Within BEEF-vdW + harmonic transition-state theory on rescaled rev-vdW-DF2 geometries and vibrations, outward diffusion of H at the stepped Ru(10-15) surface (the most weakly bound atom of an adsorbed layer of 9.9 H atoms/nm² (10 per cell), with the others left on the surface, from its most stable site up to 2.15 Å deep to that on the surface, no tunneling) (remark: not checked against measurements) is found to have a base-10 logarithm of the rate constant in s⁻¹ at 200 °C of 8.8, a base-10 logarithm of the rate constant in s⁻¹ at 300 °C of 9.5 and a base-10 logarithm of the rate constant in s⁻¹ at 400 °C of 10.1.